Computed values

Crystal & Symmetry & Case & Method & Remark & Result \\
\hline
amorphous InGaZnO$_{4}$ generated with a cooling rate of 270 K/ps & - & O atom (bonded to 1 In, 1 Ga and 1 Zn; 3.18 Å from the defect) at an O vacancy (charge 0; the missing O was bonded to 3 In and 1 Ga; nearest metals In at 1.5 Å, In at 2.1 Å, In at 2.4 Å, Ga at 2.8 Å and In at 3.7 Å) & r²SCAN & such values missed their lab check; a learned potential made the glass & ¹⁷O C_Q 4.33 MHz; asymmetry parameter of the nuclear quadrupole interaction 0.80 \\
Zr (zirconium) & P6$_{3}$/mmc, #194 & V on Zr's site at the I2 stacking fault on (0001) & r²SCAN & - & nearest-neighbour distance of V at the site closest to the fault plane 3.123 Å; d$_{NN}$(V) far from the fault 3.075 Å; relaxation volume far from the fault -7.3 Å3 \\
Si$_{2}$N$_{2}$O (disilicon dinitride oxide) & Cmc2$_{1}$, #36 & O monovacancy (V$_{\mathrm{O}}$), net spin 0 μB at charge +2 and 1 μB at charge +1 & DD-r2SCAN & one charge is never the lowest (negative U); such values missed their lab check & PL band width W(0 K) for electron capture by the +2 state 0.69 eV \\
bare Co(0001) & - & tricarbonyl(trimethylenemethane)ruthenium adsorbed on a full inhibitor layer of ethanol (bound by EtOH → C2H5O* + ½ H2; 5.4 per nm²), 1.47 nm² cell & r2SCAN+rVV10 & not checked against measurements & molecular adsorption energy (negative if bound) -0.39 eV \\
amorphous Al2O3 with 7.2 OH per nm² & - & Mo(CO)6 adsorbed on a full inhibitor layer of acetylacetone (enol) (bound by Hacac + OH* → C5H7O2* + H2O; 3.6 per nm²), less one molecule per cell,, 1.11 nm² cell & r2SCAN+rVV10 & one patch of a glass that a learned potential made; the slab has a lower form & shortest adsorbate–surface O–H distance (O of the adsorbate, H of the surface) 2.14 Å; precursor Mo height relative to the top of the undisturbed layer (highest heavy atom) 1.4 Å; Bader charge of the adsorbate -0.02 e \\
Ni(C$_{5}$H$_{5}$)$_{2}$(s) & - & molecular crystal, space group P21/c, 2 formula units per primitive cell, an ordered model of a disordered crystal & r2SCAN-D4//rev-vdW-DF2 & the same calculation in rev-vdW-DF2 missed its lab check on differences between like compounds & E$_{sub}$ (no ZPE or thermal corrections) 76.4 kJ mol⁻¹; latent heat of sublimation at 298 K 70.2 kJ mol⁻¹; D4 dispersion correction to the static sublimation energy 46.4 kJ mol⁻¹ \\
interstitial Cl in amorphous In-Ga-Zn oxide (In:Ga:Zn = 5:1:6) & - & Fermi level at the conduction band minimum, against ½Cl2 & HISS & a learned potential made the glass; not checked against measurements & site-to-site variation (standard deviation) of ΔH$_{f}$ for the defect with charge -1 0.41 eV \\
aqueous conversion of [Y(C6H4O2)(H2O)7]⁺ (capped square antiprismatic, singlet, ligand bound by 2 phenolic O) to [Y(C6H4O2)(H2O)6]⁺ (dodecahedral, singlet, ligand bound by 2 phenolic O) & - & balanced by liquid water; ligand, in any protonation state: catecholate & PBE0-D3(BJ)/SMD//B3LYP-D4 with no outer waters & not checked against measurements & standard Gibbs free energy change at 25 °C -22.6 kJ mol⁻¹ \\
gas-phase reaction Sb(SiMe3)3 + H2O → Sb(SiMe3)2(OH) + SiHMe3 & - & - & PBE0-D3(BJ) & not checked against measurements; the barrier from the reactants' complex may be much higher & single-step enthalpy barrier at 298 K from separated reactants 217.7 kJ mol⁻¹; ΔS^‡ of the elementary step at 298 K and 1 bar, vs. separated reactants -133 J/(mol K) \\
hydroxylated wurtzite ZnO(0001) (5.6 bridging OH/nm²) & - & Hf atom (in Cl3Hf; bonded to 3 Cl, and to 2 O of the surface) of the adsorbed product of the step O-H* + HfCl4 → O-HfCl3* + HCl, coverage 0.92 per nm² & r2SCAN+rVV10 & the slab has an unscreened polarization field; the product may have lower forms & minimum Hf–Cl bond length 2.36 Å; longest Hf–Cl bond length 2.63 Å; distance from Hf to the nearest surface O atom 1.85 Å; distance from Hf to the farthest surface O atom bonded to it 1.99 Å; height above the topmost non-hydrogen atom of the adsorbate-free surface 1.5 Å \\
θ-copper dialuminide & I4/mcm, #140 & S atom occupying a Cu lattice site (S$_{\mathrm{Cu}}$) & GGA-PBEsol & it may have changed its form; not checked against measurements & formation energy shift under +2% in-plane biaxial strain on (001) -79 meV \\
TiSi$_{2}$ (titanium disilicide) & Fddd, #70 & C54 structure, axes b < a < c, in shear on (001) along [010], other stresses relaxed & r²SCAN & - & strain along the plane normal under 21% shear 1.5 % \\
reaction CH$_{3}$CH(CH$_{3}$)CH(CH$_{3}$)CH$_{3}$* → CH$_{3}$CH(CH$_{3}$)C(CH$_{3}$)CH$_{3}$* + H* on Ru/Si-terminated CsCl-type RuSi(110) & - & - & RPBE//rev-vdW-DF2 & the barrier may be too low, as DFT didn't follow the whole path; the reactant is unbound in this method, so this means little & forward activation barrier from the adsorbed reactant 1.85 eV \\
α-cristobalite SiO$_{2}$ (101) with silanol number α$_{OH}$ = 4.9 nm⁻² (single silanols) & - & C atom (bonded to 3 H and Al; C-Al 1.94 Å) of intact adsorbed AlMe2Cl, coverage 0.61 per nm² & PBEsol ΔSCF on r2SCAN+rVV10 geometries & not checked against measurements & C 1s binding energy shift relative to C bonded to 3 H and Al in gas-phase AlMe2Cl -1.14 eV \\
Ta (tantalum) & Im$\bar{3}$m, #229 & Os on Ta's site at the coherent twin boundary on (112), after sliding sideways from the ideal structure & r²SCAN & - & Bader charge of Os at the site nearest the fault plane -1.83 e; nearest-neighbour distance of Os at the site closest to the fault plane 2.73 Å; net atomic charge of Os from Bader analysis, far from the fault -1.89 e; d$_{NN}$(Os) far from the fault 2.792 Å; relaxation volume far from the fault -5.4 Å3 \\
Si(100)-(2×1) with H-Si-Si-H surface dimers (one H per dimer atom) & - & reaction PCl3 → PCl2* + Cl*, 1.18 nm² cell & rev-vdW-DF2//r2SCAN+rVV10 & not checked against measurements & ΔE, separated reactants → adsorbed products, annealed surface -0.89 eV \\
free-standing (010) slab of monoclinic (P21/c) HfO$_{2}$ with 6 cation layers & - & with 3 H2O taken up on each face per 26 Å² cell & r2SCAN+rVV10 & not checked against measurements; some molecules are loosely bound and turn easily; sensitive to the arrangement of H; the k-mesh can miss a band edge & mean electron affinity χ of the two faces, referenced to the bulk conduction band minimum 1.15 eV \\
acetic acid adsorbed on hydroxylated anatase TiO2(001), with 4.7 terminal OH per nm² & - & coverage 0.78 per nm², intact & r2SCAN+rVV10 & not checked against measurements; the real surface's reconstruction is left out & E$_{ad}$ (negative values indicate attraction to the surface) -0.87 eV \\
a-In–Ga–Zn–O with cation ratio In:Ga:Zn = 3:1:1 & - & O atom (bonded to 1 In, 1 Ga and 1 Zn at 1.82 to 2.10 Å), defect-free, quenched sample 3 & r²SCAN & such values missed their lab check; a learned potential made the glass; the sign means little, as η is near 1 & ¹⁷O C_Q 3.85 MHz; asymmetry parameter of the nuclear quadrupole interaction 0.97 \\
aqueous reaction of water with the SiGe model cluster Ge(SiH$_{3}$)(OH)$_{2}$-SiH$_{3}$ that breaks the Ge–Si bond & - & 3 further explicit waters, in pure water, an alternative to the lowest path found, direct path with no adduct & PBE0-D3(BJ)/SMD//B3LYP-D4 & this method missed its lab check; ωB97M-V's barriers for Ge and SiGe are far above those from measured etch rates & activation free energy at 25 °C (largest rise from the reactants or any earlier minimum) 154.2 kJ mol⁻¹ \\
InGaZnO$_{4}$:Ti (R3m, 25% substitution on the In site, [Ti] = 3.1×10²¹ cm⁻³) & - & crystal with Ga and Zn in separate layers, periodic array of neutral dopants, at the undoped r2SCAN lattice, no spin-orbit coupling & HSE06 on r2SCAN geometries & not checked against measurements & ΔE$_{VBM}$ (doped minus undoped, host cores aligned) 0.014 eV; retained spectral weight at the valence band maximum (VBM) 98 %; percentage contribution of titanium to the valence band maximum (VBM) 0.1 %; spin splitting at the top of the valence band (E$_{minority}$ − E$_{majority}$) 0.000 eV; doping-induced conduction band edge shift (aligned at the host cores) 0.303 eV; CBM spectral weight 89 % \\
organosilicate glass (SiCOH) with CH2 as a quarter of its bridges (modelled as Si32C16O48H32) & - & one triplet O2 molecule, at one cell's bottleneck, in a ring of 7 Si, 1 C and 6 O atoms, centred 2.02 Å from the nearest atom of the undisturbed glass, closest contact O to H 2.19 Å & transition-state theory on r2SCAN+rVV10 & not checked against measurements; the glass is a bond-switching model; the search can miss sites where the gas takes an electron or reacts; uncertain by an order of magnitude or more; a real film may be far more permeable & decimal logarithm of the permeability P (mol m⁻¹ s⁻¹ Pa⁻¹) of that simulation cell in the dilute-gas limit at 25 °C -29.5; decimal logarithm of the permeability P (mol m⁻¹ s⁻¹ Pa⁻¹) of that simulation cell in the dilute-gas limit at 200 °C -24.3; decimal logarithm of the permeability P (mol m⁻¹ s⁻¹ Pa⁻¹) of that simulation cell in the dilute-gas limit at 400 °C -21.6 \\
SiCl3 adsorbed on Si-terminated tetragonal MoSi2(112) precovered with 7.3 N per nm² & - & 1.24 nm² cell & rev-vdW-DF2 & this method missed its lab check on clean surfaces; the surface itself rearranges; the layer rearranges into a lower form than its reference; may include a further rebuilding of the surface & formation energy w.r.t. HCl(g) + SiH$_{4}$(g) + H$_{2}$(g) -3.10 eV \\
3C-silicon carbide & - & As interstitial (As$_{\mathrm{i}}$), charge +1, 2 unpaired electrons, no free-carrier scattering, 1e20 defects/cm³ & HSE06 (partly with r2SCAN force constants) + T-matrix and Boltzmann transport & the same calculation in r2SCAN missed its lab check on dopants that give free carriers; the defect's scattering is probably a little low; leaves out scattering by the defect's spin or reorientation; may not be converged in the phonon mesh; rough, as a distortion around the defect is nearly unstable & lattice contribution to the thermal conductivity at 200 K 190 W/mK; lattice contribution to the thermal conductivity at 400 K 126 W/mK; lattice contribution to the thermal conductivity at 600 K 96.6 W/mK \\
SiO2 on Si(001) & - & Si atom (bonded to 1 S at 2.12 Å and 3 Si at 2.33 to 2.40 Å; bonded to the added S; 0.8 Å into the Si from the interface) at a Si dangling bond (backed by three Si, a model of the Pb1 centre) with added SH (charge 0; 0.4 Å into the amorphous SiO2 from the interface) in a stack & r2SCAN ΔSCF on HSE06 geometries & atoms' shifts narrowly missed their lab check; one small model of the interface; the frozen core made Si's shifts 12% too large in test molecules & Si 2p core-level shift relative to the same atom in the defect-free structure 0.25 eV \\
gaseous SMe & - & name: methanethiyl radical & r2SCAN-D4//ωB97X-D3(BJ) & this method's mean absolute error is over its lab check's limit & adiabatic electron affinity 1.70 eV \\
monoclinic (P21/c) HfO2 with Y on 12.5% of the cation sites, Ti on 6.25% of the cation sites and compensating vacancies on 3.12% of the O sites & - & stress-free, one quasi-random Hf26Y4Ti2O62 cell & HSE & not checked against measurements & shortest pseudocubic lattice parameter 5.174 Å; median of the three pseudocubic lattice parameters 5.195 Å; longest cell edge in the pseudocubic setting 5.310 Å \\
polar orthorhombic (Pca21) HfO2 with Al on 6.25% of the cation sites and compensating vacancies on 1.56% of the O sites & - & (111) film at -1% biaxial strain, one quasi-random Hf30Al2O63 cell, uniform polarization reversal with oxygen crossing the cation planes, through Pbcm & HSE06 on r2SCAN+rVV10 geometries & not checked against measurements & polarisation switching barrier 172.8 meV per formula unit \\
a free-standing (110) film of 8 cation layers cut from monoclinic (P21/c) ZrO2 & - & with 3 NH3 taken up on each face per 39 Å² cell & r2SCAN on r2SCAN+rVV10 geometries & not checked against measurements; some molecules are loosely bound and turn easily; sensitive to the arrangement of H & magnitude of the vacuum-level offset between the two faces 0.00 eV \\
CaNi$_{12}$B$_{6}$ & R$\bar{3}$m, #166 & r2SCAN structure & r2SCAN + Boltzmann transport with a constant mean free path & this method missed its lab check; the bands' parts of the mean Hall coefficient nearly cancel, so unequal scattering could change even its sign & n$_{H}$(295 K) from the magnitude of the mean Hall coefficient 11.6 ×10²² cm⁻³; Hall mobility per nanometre of carrier mean free path (T = 295 K) 0.377 cm²/(V s) \\
organosilicate glass (SiCOH) with CH3/Si = 2/3 (Si$_{27}$C$_{18}$O$_{45}$H$_{54}$ model) & - & reaction Si-CH3 + HBr → Si-Br + CH4 of one molecule with one Si-CH3 bond, lowest found in a search over such bonds & r2SCAN+rVV10 & barely checked against measurements; the glass is a bond-switching model; probably about 0.2 eV too low, to judge by coupled cluster on molecules & barrier height ΔE‡ relative to the infinitely separated molecule and glass 1.18 eV \\
one Ir atom on free-standing monolayer 1H-WS2 with two S vacancies, one in each face and as close as they can be & - & - & HSE06+rVV10 on r2SCAN+rVV10 geometries & the same calculation in r2SCAN+rVV10 missed its lab check & E$_{bind}$ at the most favourable binding site, free-atom reference, positive when bound 5.29 eV; transition-state energy relative to the isolated atom, for passage through the sheet -2.89 eV; ΔE$_{min}$ (ref. adatom on pristine sheet) -2.60 eV; energy at the top of the pass-through path measured from the adatom state on the pristine monolayer -0.21 eV \\